Calculated properties

Task: estimate the DD-r2SCAN result for the Mg-H pair (Mg_Hf–H_i) in HfZrO4 in Pc, no. 7 (total spin moment of 1 μB in the 0 charge state and 0 μB in the -1 charge state, with a metastable structure in the -1 charge state) (remark: one charge is never the lowest (negative U)).
Answer: configuration-coordinate difference ΔQ between the q = 0 and q = -1 equilibrium geometries 2.83 amu^½ Å and largest atomic displacement between the 0 and -1 charge states 0.19 angstrom

Q: What does HISS give for Be incorporated on the Si sublattice (Be_Si) in 3C-SiC (μ_tot(q = 0) = 2 μB, μ_tot(q = -1) = 1 μB) (remark: the spin is unsure)?
A: The configuration-coordinate difference ΔQ between the q = 0 and q = -1 equilibrium geometries is 1.19 amu^½ Å and the largest atomic displacement between the 0 and -1 charge states is 0.26 angstrom.

Task: estimate the HSE result for Si on La's site in hexagonal La2O3 in P-3m1 (net spin 1 μB at charge 0 and 0 μB at charge -1, in a metastable form at charge -1) (remark: one charge is never the lowest (negative U); depends on the cell's size).
Answer: configuration-coordinate difference ΔQ between the q = 0 and q = -1 equilibrium geometries 2.45 amu^½ Å and largest atomic displacement between the 0 and -1 charge states 0.08 angstrom

Task: estimate the r²SCAN result for a vacancy of N next to interstitial H in beta-Si3N4 in P63/m (on the N site with 3 Si neighbours at a mean 1.73 Å, net spin 1 μB at charge +1 and 0 μB at charge 0, in a metastable form at charge 0) (remark: one charge is never the lowest (negative U)).
Answer: configuration-coordinate difference ΔQ between the q = +1 and q = 0 equilibrium geometries 2.64 amu^½ Å and largest atomic displacement between the +1 and 0 charge states 0.28 angstrom

Task: estimate the HSE result for V_O near the Al2O3/Si(001) interface (interface 2: lower (001) Si face in contact with Al2O3, site 0.5 Å inside a-Al2O3, coordinated by 1 Al + 1 Si) (remark: one site in one model; one charge is only metastable; includes a wider rearrangement of the stack; not converged with the cell's size; a lower structure may be missing; this method missed its lab check; includes rebonding).
Answer: configuration-coordinate difference ΔQ between the +2 and 0 charge states 19.5 amu^½ Å

Task: estimate the DD-r2SCAN result for Os incorporated on the Ti sublattice (Os_Ti) in tetragonal SrTiO3 (μ_tot(q = +1) = 3 μB, μ_tot(q = 0) = 2 μB) (remark: depends on the cell's size; may include a distortion of the host itself).
Answer: configuration-coordinate difference ΔQ between the q = +1 and q = 0 equilibrium geometries 1.52 amu^½ Å and largest atomic displacement between the +1 and 0 charge states 0.08 angstrom

Q: What does HISS give for N on O's site in bixbyite In2O3 in Ia-3 (net spin 1 μB at charge 0 and 0 μB at charge -1)?
A: The configuration-coordinate difference ΔQ between the q = 0 and q = -1 equilibrium geometries is 2.84 amu^½ Å and the largest atomic displacement between the 0 and -1 charge states is 0.24 angstrom.

Task: estimate the r²SCAN result for W on Al's site in alpha-Al2O3 in R-3c (net spin 2 μB at charge -1 and 1 μB at charge -2) (remark: one charge is never the lowest (negative U); one charge would lose its carrier to a band; a lower state was found).
Answer: configuration-coordinate difference ΔQ between the q = -1 and q = -2 equilibrium geometries 5.66 amu^½ Å and largest atomic displacement between the -1 and -2 charge states 0.55 angstrom